First-principles data

Calculations on the (11-20) face of ScYRb2S4 in P-3m1, no. 164 (9.8 Å thick layer) with HISS yield a theoretical direct gap Eg,dir of 3.406 eV.

With r2SCAN meta-GGA, we obtain for PbBa2F6 in Immm, no. 71 a ΔHf of -3.67 eV per atom.

With DFT (PBEsol), we obtain for a neutral Fe-on-Ge antisite in FeHfGe in P4/nmm, no. 129 (calculated in a cell of 24 atoms) a spin polarization near EF of -12.80 %, a net μ_spin per cell of 2.974 Bohr magnetons and a maximum local spin moment of 1.243 Bohr magnetons.

Calculations on Ga2In4SbP5 in C2/m, no. 12 with r²SCAN+D4+SOC yield a mean density of states in a window of roughly ±0.4 eV centred on EF of 0.407 states/eV per atom.

With DFT-LDA, we obtain for a neutral W vacancy (next to 1 Mo, 3 Nb and 4 W) in Mo2W3Nb2 in R-3m, no. 166 (28 atoms per supercell, pure elements as reference) (remark: doubtful: it includes the strain energy of another functional's geometry) a defect formation enthalpy ΔHf of 4.58 eV.

With BEEF-vdW, we obtain for ordered Zn0.5Hg0.5S0.25Te0.75 in Cm, no. 8 a mean atomic volume of 31.5 Å^3/atom.

With r²SCAN+SOC, we obtain for IrRhIn2 in Fm-3m a mean atomic volume of 16.6 Å^3/atom.

With HSE12s, we obtain for Al3GaIn2YN7 in Cm, no. 8 a theoretical E_gap of 2.62 eV.

With MEAM (force field), we obtain for the (100) face of Ni3Co in Imm2, no. 44 (7.3 Å thick layer) a surface formation energy of 1.99 J m-2.

With HSE06 hybrid DFT, we obtain for a neutral P-on-As antisite in InAl3P3As in C2 (48-atom cell, from the pure elements) (remark: doubtful: it includes the strain energy of another functional's geometry) a defect formation enthalpy ΔHf of -0.25 eV.

With DSH, we obtain for V2CaO5 in Pmmn, no. 59 a theoretical energy gap between occupied and unoccupied states of 5.088 eV and a maximum local spin moment of 0.824 Bohr magnetons.

With PBEsol+D3(BJ), we obtain for the (11-20) surface of CaZnSbH in R3m (8.6 Å film) (remark: doubtful: it includes the strain energy of another functional's geometry) a surface formation energy of 0.80 J m-2.

Calculations on a (110) slab of BiRu2Sc (~9 Å thick, outermost Ru replaced by Os) with WC yield a mean density of states in a window of roughly ±0.2 eV centred on EF of 0.823 states/eV per atom.

With DFT (PBEsol), we obtain for a substitutional Fe impurity at the Ru site in AlCuRu in F-43m, no. 216 (1 out of 8) (remark: doubtful: the moment doesn't fit the electron count, so bands are partly filled on this k-mesh) a net μ_spin per cell of 3.037 Bohr magnetons and a maximum local spin moment of 2.644 Bohr magnetons.

Calculations on a substitutional Ge impurity at the Co site (next to 3 B) in Cr23C6-type Co23B6 (1 out of 23) with r2SCAN meta-GGA yield a substitution energy of 1.14 eV.

With r²SCAN+D3(BJ)-ATM, we obtain for a neutral Zr vacancy (next to 5 N and 2 O) in Zr5N5O2 in C2/m, no. 12 (calculated in a cell of 36 atoms) a mean density of states in a window of roughly ±0.4 eV centred on EF of 0.149 states/eV per atom.

With N12, we obtain for the (110) face of Cu2AgLa8 in C2/m, no. 12 (5.0 Å thick layer) a vacuum work function of 2.41 eV.

Calculations on a substitutional Re impurity at the Si site (site 6 of 8) in 24R-SiC in R3m, no. 160 (with 4.17% rhenium) with r2SCAN meta-GGA yield a lattice constant a of 3.092 Å, a length of lattice vector c of 60.72 Å, an average nearest-neighbor distance at the 4-coordinate dopant site of 1.999 Å and a relative variation of the volume per atom of 1.304 %.

Calculations on a substitutional B impurity at the C site (site 2 of 7) in Sn2Si6C7Ge in Cm, no. 8 (1 out of 14) with rev-vdW-DF2 (remark: doubtful: it includes the strain energy of another functional's geometry) yield a substitution energy of -0.22 eV.

Calculations on a neutral Ta vacancy (site 1 of 3) in Ta5WMo6 in Immm (24-atom cell) with HSE06 hybrid DFT yield a mean density of states in a window of roughly ±0.4 eV centred on EF of 0.582 states/eV per atom.

With DFT (PBEsol), we obtain for the (100) surface of Sr5S4Se in C2/m (12.3 Å film) a theoretical E_gap of 0.92 eV.

Calculations on the (11-20) surface of Hf2ZrVN4 in R3m (4.7 Å film) with r2SCAN meta-GGA yield a mean NN distance of 2.073 Å, an extent of the slab's atomic coordinates along the surface normal of 3.342 Å and a shortest nearest-neighbor distance of 1.827 Å.

With r2SCAN meta-GGA, we obtain for a substitutional Er impurity at the Hf site in ordered Hf0.5Ti0.5SiO4 in Pm, no. 6 (1 out of 4) (remark: doubtful: it includes the strain energy of another functional's geometry) a substitution energy of 2.82 eV.

With r²SCAN+D4, we obtain for a neutral Se-on-S antisite (site 1 of 2) in Zn6S5Se in P31m, no. 157 (36 atoms per supercell, pure elements as reference) a defect formation enthalpy ΔHf of 0.49 eV.

With r2SCAN meta-GGA, we obtain for a neutral Al vacancy in Al2InSc3N6 in P2/m, no. 10 (calculated in a cell of 24 atoms) (remark: doubtful: the cell, or its vacuum, may be too small for this result) a net μ_spin per cell of 0.999 Bohr magnetons and a maximum local spin moment of 0.259 Bohr magnetons.

With B3PW91, we obtain for ordered Mo0.5W0.5SSe in P2/m, no. 10 a median optical transition energy of 5.356 eV.

With PET-MAD-S 1.6 (machine-learned potential), we obtain for a substitutional Be impurity at the B site (site 3 of 4) in Ga2B4As3Sb3 in P3m1, no. 156 (1 out of 12) a substitution energy of -0.04 eV.

With r2SCAN meta-GGA, we obtain for a neutral native Si interstitial in ordered Ge1.5Si1.5N4 in P-6, no. 174 (calculated in a cell of 28 atoms) a theoretical largest eigenvalue gap in the neighborhood of the Fermi level of 3.010 eV and a theoretical energy gap between occupied and unoccupied states of 0.492 eV.

Calculations on CaOF in C2/m, no. 12 with HSE06 hybrid DFT yield a lattice constant a of 6.430 Å, a b-axis length of 3.926 Å and a length of lattice vector c of 6.331 Å.

Calculations on Co3La3Sb in P6_3/m, no. 176 with DFT (PBEsol) yield a lowest zone-centre optic mode frequency (negative when imaginary) of -51.40 1/cm.

Calculations on KAcCl4 in P4/mmm with PET-OMat-S (machine-learned potential) yield an elastic constant C44 of 7.55 GPa and a Poisson's ratio (Hill) of 0.297.

Calculations on As substituting for Po in Ba2CdPoO6 in Fm-3m (1 in 4) with DFT-LDA (remark: doubtful: it includes the strain energy of another functional's geometry) yield a substitution energy of -1.40 eV.